* KRhGeS4 (space group Imma): MACE-MPA-0 (machine-learned potential) lowest optical phonon frequency at Γ (imaginary shown as negative) -112.4 cm-1
* Ba2PtNiO6 (space group Fm-3m): PET-OMat-S (machine-learned potential) lowest optical phonon frequency at Γ (imaginary shown as negative) 83.12 cm-1
* Zr2Pt6B (space group Fm-3m): SevenNet-l3i5 (machine-learned potential) lowest optical phonon frequency at Γ (imaginary shown as negative) 12.07 cm-1
* tetragonal MnZn4Cd2 intermetallic (space group I4/mmm, tetragonal): MACE-MPA-0 (machine-learned potential) (remark: not the ground state) lowest optical phonon frequency at Γ (imaginary shown as negative) 25.38 cm-1
* cubic tantalum platinum silicide (TaPtSi) (space group F-43m, cubic): PET-OMat-S (machine-learned potential) lowest optical phonon frequency at Γ (imaginary shown as negative) 169.3 cm-1
* Ti7CoCu8 (space group Pmm2): EAM (force field) lowest optical phonon frequency at Γ (imaginary shown as negative) 34.71 cm-1
* tetragonal Sr2Ti2Sb2OF2 (space group I4/mmm, tetragonal), +0.75% biaxial strain in the (001) plane: DFT-r2SCAN lowest optical phonon frequency at Γ (imaginary shown as negative) 76.52 cm-1
* cubic Ba4AsSe3 (space group Pm-3m, cubic): DFT-PBEsol lowest optical phonon frequency at Γ (imaginary shown as negative) 45.79 cm-1
* GeCO4 (space group I-4): SevenNet-l3i5 (machine-learned potential) lowest optical phonon frequency at Γ (imaginary shown as negative) 182.7 cm-1
* tetragonal In2PAs (space group P4/mmm, tetragonal): PET-MAD-S 1.6 (machine-learned potential) lowest optical phonon frequency at Γ (imaginary shown as negative) 49.19 cm-1
* triclinic In4Hf2GeO12 (space group P1, triclinic): PET-MAD-S 1.6 (machine-learned potential) lowest optical phonon frequency at Γ (imaginary shown as negative) 88.51 cm-1
* trigonal Ni5AgIn9 intermetallic (space group P31m, trigonal): DFT-PBEsol lowest optical phonon frequency at Γ (imaginary shown as negative) 47.40 cm-1
* Cu3AgZn (space group C2/c): DFT-PBEsol lowest optical phonon frequency at Γ (imaginary shown as negative) 58.23 cm-1
* trigonal In3Ga3Sb2As4 (space group P3m1, trigonal): PET-MAD-S 1.6 (machine-learned potential) lowest optical phonon frequency at Γ (imaginary shown as negative) 25.52 cm-1
* tetragonal Ti3WCoAl5 intermetallic (space group P4mm, tetragonal): EAM (force field) (remark: doubtful: it relaxed to a cell whose proportions differ from the given one's by over 8%) lowest optical phonon frequency at Γ (imaginary shown as negative) 34.51 cm-1
* trigonal In2Al4P3Bi3 (space group P3m1, trigonal): PET-OMAD-S (machine-learned potential) lowest optical phonon frequency at Γ (imaginary shown as negative) 17.89 cm-1
* orthorhombic PdCu4 intermetallic (space group Immm, orthorhombic): DFT-PBEsol lowest optical phonon frequency at Γ (imaginary shown as negative) 100.3 cm-1
* MgZr3O (space group Cmcm): PET-MAD-S 1.6 (machine-learned potential) lowest optical phonon frequency at Γ (imaginary shown as negative) 97.17 cm-1
* tetragonal BeMgGe2P4 (space group I-4, tetragonal): PET-OMAD-S (machine-learned potential) lowest optical phonon frequency at Γ (imaginary shown as negative) 109.8 cm-1
* hexagonal titanium gallium silicide (Ti6GaSi) (space group P-6m2, hexagonal): PET-OMAD-S (machine-learned potential) lowest optical phonon frequency at Γ (imaginary shown as negative) 135.8 cm-1
* orthorhombic GaAl2PAs2 (space group Imm2, orthorhombic), -1% biaxial strain in the (100) plane: DFT-PBEsol lowest optical phonon frequency at Γ (imaginary shown as negative) 89.12 cm-1, average electronic part of the relative permittivity 10.03, directionally averaged long-wavelength refractive index 3.167
* rhombohedral MgGeO3 (space group R32, rhombohedral): rigid-ion Morse (force field) lowest optical phonon frequency at Γ (imaginary shown as negative) 188.3 cm-1
* rhombohedral Ba4SSe3 (space group R-3m, rhombohedral): DFT-PBEsol lowest optical phonon frequency at Γ (imaginary shown as negative) 49.28 cm-1
* monoclinic manganese vanadium telluride (MnV2Te4) (space group Cm, monoclinic): PET-OMat-S (machine-learned potential) (remark: doubtful: it relaxed to a cell whose proportions differ from the given one's by over 8%) lowest optical phonon frequency at Γ (imaginary shown as negative) 71.24 cm-1
* monoclinic Rb3CsAg2Bi2 intermetallic (space group Pm, monoclinic): DFT-PBEsol lowest optical phonon frequency at Γ (imaginary shown as negative) 23.41 cm-1
* Y5PAs4 (space group Immm): PET-MAD-S 1.6 (machine-learned potential) lowest optical phonon frequency at Γ (imaginary shown as negative) 77.20 cm-1
* orthorhombic iron ruthenium oxide (FeRuO4) (space group Imm2, orthorhombic): CHGNet 0.3.0 (machine-learned potential) lowest optical phonon frequency at Γ (imaginary shown as negative) 102.2 cm-1
* hexagonal FeCo4Pt intermetallic (space group P6/mmm, hexagonal): PET-OMat-S (machine-learned potential) lowest optical phonon frequency at Γ (imaginary shown as negative) 111.0 cm-1
* cubic ZrRuCoGa intermetallic (space group F-43m, cubic): DFT-PBEsol lowest optical phonon frequency at Γ (imaginary shown as negative) 195.9 cm-1
* tetragonal beryllium magnesium oxide (BeMgO2) (space group I-42d, tetragonal): DFT-PBEsol lowest optical phonon frequency at Γ (imaginary shown as negative) 303.3 cm-1
* La3Pd4Ag4 (space group Immm): SevenNet-0 (machine-learned potential) lowest optical phonon frequency at Γ (imaginary shown as negative) 32.32 cm-1
* tetragonal thallium copper gold iodide (Tl2CuAuI6) (space group I4/mmm, tetragonal): PET-OMAD-S (machine-learned potential) lowest optical phonon frequency at Γ (imaginary shown as negative) -36.41 cm-1